Crystal & Case & Method & Remark & Result \\
\hline
one Pd atom filling a single Si vacancy in the uppermost plane of the Ni/Si-terminated NiSi (010) facet & indexed with b < a < c & BEEF-vdW on rescaled rev-vdW-DF2 geometries & the same calculation in rev-vdW-DF2 missed its lab check on pure metals & substitution energy (Pd taken from solid Pd, Si returned to solid Si) 0.19 eV; segregation energy (from the like site 5.0 Å deep, negative if this site is favored) -1.19 eV \\
substitutional Zn on one Sc site 4.8 Å below the Sc-terminated ScSi(010) surface & setting with b > a > c & BEEF-vdW on rescaled rev-vdW-DF2 geometries & the same calculation in rev-vdW-DF2 missed its lab check on pure metals & substitution energy (Zn taken from solid Zn, Sc returned to solid Sc) 2.61 eV \\
Ga in place of one N atom 2.1 Å below the TiN(100) surface & - & r2SCAN+rVV10 on rescaled rev-vdW-DF2 geometries & the same calculation in rev-vdW-DF2 missed its lab check on pure metals; run without spin, though it may be magnetic & substitution energy (Ga taken from gaseous GaH3 minus 3/2 H2, N returned to gaseous NH3 minus 3/2 H2) 5.00 eV; segregation energy (from the like site 4.3 Å deep, negative if this site is favored) -0.36 eV \\
substitutional Al at a site 1.5 Å below the W(100) surface & - & rev-vdW-DF2 & this method missed its lab check on pure metals & substitution energy (Al taken from solid Al, W returned to solid W) 0.41 eV; segregation energy (from the like site 4.6 Å deep, negative if this site is favored) -0.08 eV \\
substitutional Ti on one Al site 2.9 Å below the Al-terminated NiAl(100) surface & - & RPBE on rescaled rev-vdW-DF2 geometries & the same calculation in rev-vdW-DF2 missed its lab check on pure metals; the clean slab may be magnetic & substitution energy (Ti taken from solid Ti, Al returned to solid Al) 0.35 eV \\
Mg substituting for W in amorphous Ru46W28N26 & sample mean, one value per site & RPBE on r2SCAN geometries & not checked against measurements; a learned potential made the glass; only 2 sites gave a value & substitution energy (against bulk Mg and bulk W) -0.08 eV \\
single Mg_Si substitutional defect in the first atomic layer of C54-TiSi2(131) with mixed Si/Ti termination & shortest axis a, longest axis c, magnesium relaxes out of the lattice site & RPBE on rescaled rev-vdW-DF2 geometries & the same calculation in rev-vdW-DF2 missed its lab check on pure metals & substitution energy (Mg taken from solid Mg, Si returned to solid Si) 0.72 eV; segregation energy (from the like site 4.6 Å deep, negative if this site is favored) -0.82 eV \\
Rh_Si defect 3.1 Å beneath the Ni-terminated (100) surface of δ-Ni2Si & indexed with b < a < c & r2SCAN+rVV10 on rescaled rev-vdW-DF2 geometries & the same calculation in rev-vdW-DF2 missed its lab check on pure metals; the clean slab may be magnetic; a whole plane shifted sideways, so it may depend on the slab's size & substitution energy (Rh taken from solid Rh, Si returned to solid Si) 2.68 eV \\
substitutional Sb at a site 2.5 Å below the Mo(111) surface & - & rev-vdW-DF2 & this method missed its lab check on pure metals & substitution energy (Sb taken from gaseous SbH3 minus 3/2 H2, Mo returned to solid Mo) -0.04 eV; segregation energy (from the like site 5.2 Å deep, negative if this site is favored) 0.26 eV \\
Zr in place of one Al atom 5.4 Å below the Al-terminated Al3Ti(110) surface & - & BEEF-vdW on rescaled rev-vdW-DF2 geometries & the same calculation in rev-vdW-DF2 missed its lab check on pure metals & substitution energy (Zr taken from solid Zr, Al returned to solid Al) 1.25 eV \\
substitutional Ir at a top-layer Al site of the Al-terminated RuAl(100) surface & - & RPBE on rescaled rev-vdW-DF2 geometries & the same calculation in rev-vdW-DF2 missed its lab check on pure metals & substitution energy (Ir taken from solid Ir, Al returned to solid Al) 2.15 eV; segregation energy (from the like site 5.8 Å deep, negative if this site is favored) 0.05 eV \\
substitutional Mg at a top-layer Si site of the Si/Ti-terminated TiSi(210) surface & lattice constants b < c < a & RPBE on rescaled rev-vdW-DF2 geometries & the same calculation in rev-vdW-DF2 missed its lab check on pure metals & substitution energy (Mg taken from solid Mg, Si returned to solid Si) 2.06 eV; segregation energy (from the like site 5.0 Å deep, negative if this site is favored) -0.55 eV \\
one zirconium atom replacing a host atom in the outermost atomic plane of the stepped (10-15) face of ruthenium & - & RPBE on rescaled rev-vdW-DF2 geometries & the same calculation in rev-vdW-DF2 missed its lab check on pure metals & substitution energy (Zr taken from solid Zr, Ru returned to solid Ru) -1.70 eV; segregation energy (from the like site 3.9 Å deep, negative if this site is favored) -1.10 eV \\
substitutional H at a top-layer Co site of the Co/Si-terminated CoSi2(110) surface & side-of-vacancy site for H, vacancy formation energy included & BEEF-vdW on rescaled rev-vdW-DF2 geometries & the same calculation in rev-vdW-DF2 missed its lab check on pure metals & substitution energy (H taken from gaseous ½ H2, Co returned to ferromagnetic solid Co) 1.15 eV; segregation energy (from the like site 3.8 Å deep, negative if this site is favored) -1.36 eV \\
Si-terminated tetragonal WSi2(112) with one W atom 1.2 Å below the surface replaced by Ir & - & RPBE on rescaled rev-vdW-DF2 geometries & the same calculation in rev-vdW-DF2 missed its lab check on pure metals & substitution energy (Ir taken from solid Ir, W returned to solid W) -0.60 eV; segregation energy (from the like site 5.1 Å deep, negative if this site is favored) -0.68 eV \\
Sc in place of one Si atom 4.5 Å below the Mo/Si-terminated tetragonal MoSi2(110) surface & - & BEEF-vdW on rescaled rev-vdW-DF2 geometries & the same calculation in rev-vdW-DF2 missed its lab check on pure metals & substitution energy (Sc taken from solid Sc, Si returned to solid Si) 1.18 eV \\